Computed values

At the PBEsol level, ordered Ge0.25Si0.75C [Amm2, no. 38] (on the lattice of SnSi3C4) shows a mean distance to the nearest neighbour of 1.946 Å and a mean distance from the Ge site to its 4 nearest neighbours of 2.007 Å.
According to r2SCAN, Sn2C3Si3 [Cm, no. 8] (+2.25% uniaxial strain along [001], other dimensions held) has a mean distance to the nearest neighbour of 1.925 Å, a shortest distance from C to its first shell of neighbours of 1.543 Å and a longest distance from C to its first shell of neighbours of 2.255 Å.
According to PBEsol, RuIr [P-6m2, no. 187] (-3% biaxial strain in the (0001) plane, other dimensions held) has a mean distance to the nearest neighbour of 2.627 Å, a shortest distance from Ru to its first shell of neighbours of 2.627 Å and a longest distance from Ru to its first shell of neighbours of 2.634 Å.
According to PBEsol, PbGe2WO8 [Cmm2, no. 35] (on the lattice of SnGe2WO8) has a mean distance to the nearest neighbour of 1.926 Å and a mean distance from the Pb site to its 6 nearest neighbours of 2.185 Å.
According to PBE, Sc5GaN6 [C2/m, no. 12] (+4.5% shear strain between [001] and [010]) has a mean distance to the nearest neighbour of 2.175 Å, a shortest distance from Sc to its first shell of neighbours of 2.176 Å and a longest distance from Sc to its first shell of neighbours of 2.299 Å.
At the PBE level, TiCuInAl [P4mm, no. 99] (on the lattice of MnCuInAl) shows a mean distance to the nearest neighbour of 2.623 Å and a mean distance from the Ti site to its 13 nearest neighbours of 2.888 Å.
At the r2SCAN level, Sn4SSe2Te [Pmmm, no. 47] (+6.75% shear strain between [001] and [010]) shows a mean distance to the nearest neighbour of 2.937 Å, a shortest distance from S to its first shell of neighbours of 2.889 Å and a longest distance from S to its first shell of neighbours of 3.049 Å.
According to PBEsol, Pt4GeSi [P-6m2] (on the lattice of Ni4GeSi) has a mean distance to the nearest neighbour of 2.331 Å and a mean distance from the Pt site to its first shell of neighbours of 2.529 Å.
At the PBE level, ordered In1.5Ga0.5O3 [R3, no. 146] (+1.5% shear strain between [11-20] and [0001]) shows a mean distance to the nearest neighbour of 2.075 Å, a shortest distance from Ga to its first shell of neighbours of 1.993 Å and a longest distance from Ga to its first shell of neighbours of 2.136 Å.
According to rVV10, ZnWO4 [I41/a] has a mean distance to the nearest neighbour of 1.863 Å, a lattice constant a of 4.865 Å and a shortest distance from W to another atom of 1.824 Å.
According to PBEsol, Mn3Se2Te [P3m1, no. 156] (on the lattice of Cu3Se2Te) has a mean distance to the nearest neighbour of 2.401 Å and a mean distance from the Mn site to its first shell of neighbours of 2.463 Å.
At the PBE level, Ca2ZrTiO6 [I4/m, no. 87] (on the lattice of Sr2ZrTiO6) shows a mean distance to the nearest neighbour of 2.117 Å and a mean distance from the Ca site to its 12 nearest neighbours of 2.871 Å.
According to PBE+D3(BJ), W3ReSe8 [P-6m2, no. 187] (+1.6% uniaxial strain along [11-20], other dimensions held) has a mean distance to the nearest neighbour of 2.529 Å, a shortest distance from Se to its first shell of neighbours of 2.518 Å and a longest distance from Se to its first shell of neighbours of 2.543 Å.
According to PBEsol, Fe3Cu4In [Pmmm] (on the lattice of Fe3Rh4In) has a mean distance to the nearest neighbour of 2.534 Å and a mean distance from the Cu site to its first shell of neighbours of 2.758 Å.
At the PBEsol level, Sr2HfTiO6 [Pmm2] (+2.25% uniaxial strain along [100], other dimensions held) shows a mean distance to the nearest neighbour of 2.095 Å, a shortest distance from Ti to its first shell of neighbours of 1.830 Å and a longest distance from Ti to its first shell of neighbours of 2.228 Å.
According to PBEsol, wurtzite magnesium monoxide (-2.4% uniaxial strain along [1-100], other dimensions held) has a mean distance to the nearest neighbour of 1.955 Å, a shortest distance from O to its first shell of neighbours of 1.955 Å and a longest distance from O to its first shell of neighbours of 1.977 Å.
According to PBEsol, K6ZnS4 [P63mc, no. 186] (+1.5% uniaxial strain along [11-20], other dimensions held) has a mean distance to the nearest neighbour of 2.799 Å, a shortest distance from Zn to its first shell of neighbours of 2.402 Å and a longest distance from Zn to its first shell of neighbours of 2.410 Å.
According to PBE, InNbCGe [R3m, no. 160] (on the lattice of GaNbCGe) has a mean distance to the nearest neighbour of 2.179 Å and a mean distance from the In site to its first shell of neighbours of 2.118 Å.
At the PBEsol level, GaAlP2 [Cm] (on the lattice of InAlP2) shows a mean distance to the nearest neighbour of 2.450 Å and a mean distance from the Ga site to its 4 nearest neighbours of 2.455 Å.
According to PBE, a 2D form of Sb2SeTe2 (+1% biaxial strain in its plane) has a mean distance to the nearest neighbour of 2.985 Å, a height between the outermost atoms of 7.212 Å, a shortest distance from Se to its first shell of neighbours of 2.850 Å and a longest distance from Se to its first shell of neighbours of 2.850 Å.
According to PBE, ZrCS [C2/m, no. 12] (+2% biaxial strain in the (001) plane, other dimensions held) has a mean distance to the nearest neighbour of 1.930 Å, a shortest distance from Zr to its first shell of neighbours of 2.318 Å and a longest distance from Zr to its first shell of neighbours of 2.768 Å.
According to PBEsol, GeSi4C5 [I-4] (-3% uniaxial strain along [110], other dimensions held) has a mean distance to the nearest neighbour of 1.872 Å, a shortest distance from C to its first shell of neighbours of 1.860 Å and a longest distance from C to its first shell of neighbours of 1.967 Å.
According to PBEsol, Y3Cu2 [P63/m, no. 176] (+3% biaxial strain in the (11-20) plane, other dimensions held) has a mean distance to the nearest neighbour of 2.795 Å, a shortest distance from Y to its first shell of neighbours of 2.874 Å and a longest distance from Y to its first shell of neighbours of 3.718 Å.
According to PBE, Mo2Ga5 [P4/mbm] (+5.4% shear strain between [100] and [001]) has a mean distance to the nearest neighbour of 2.687 Å, a shortest distance from Mo to its first shell of neighbours of 2.658 Å and a longest distance from Mo to its first shell of neighbours of 2.870 Å.
According to PBE, Li4Au2GaPb [R3m, no. 160] (-3% biaxial strain in the (10-10) plane, other dimensions held) has a mean distance to the nearest neighbour of 2.635 Å, a shortest distance from Ga to its first shell of neighbours of 2.574 Å and a longest distance from Ga to its first shell of neighbours of 2.770 Å.
According to PBEsol, ordered AlAs0.5Sb0.5 [P-4m2, no. 115] (+2% uniaxial strain along [110], other dimensions held) has a mean distance to the nearest neighbour of 2.550 Å, a shortest distance from Sb to its first shell of neighbours of 2.644 Å and a longest distance from Sb to its first shell of neighbours of 2.644 Å.
At the LDA level, ordered Ge0.3Si0.7 [Cm, no. 8] (+1.5% shear strain between [001] and [010]) shows a mean distance to the nearest neighbour of 2.347 Å, a shortest distance from Si to its first shell of neighbours of 2.336 Å and a longest distance from Si to its first shell of neighbours of 2.382 Å.
At the rev-vdW-DF2 level, AlBr3 (aluminium tribromide) [R-3, no. 148] (on the lattice of CrBr3) shows a mean distance to the nearest neighbour of 2.510 Å and a mean distance from the Al site to its 6 nearest neighbours of 2.511 Å.
According to PBE, Ir3VO8 [Cmmm, no. 65] (on the lattice of Nb3VO8) has a mean distance to the nearest neighbour of 1.993 Å and a mean distance from the Ir site to its 6 nearest neighbours of 2.050 Å.
At the r2SCAN level, pyrochlore indium digermanate (+1% biaxial strain in the (110) plane, other dimensions held) shows a mean distance to the nearest neighbour of 1.955 Å, a shortest distance from In to its first shell of neighbours of 2.120 Å and a longest distance from In to its first shell of neighbours of 2.125 Å.
At the PBE level, InPS4 [I-4, no. 82] (+3% uniaxial strain along [100], other dimensions held) shows a mean distance to the nearest neighbour of 2.139 Å, a shortest distance from In to its first shell of neighbours of 2.527 Å and a longest distance from In to its first shell of neighbours of 2.533 Å.
At the PBEsol level, GeIn [Pm-3m] (on the lattice of PdIn) shows a mean distance to the nearest neighbour of 2.812 Å and a mean distance from the Ge site to its 8 nearest neighbours of 2.812 Å.